tetragonal As2Hg (space group P43212, tetragonal), temperature: 300 | r2SCAN | c-axis lattice thermal conductivity at 300 K from the Boltzmann transport equation with r2SCAN 1.42 W m⁻¹ K⁻¹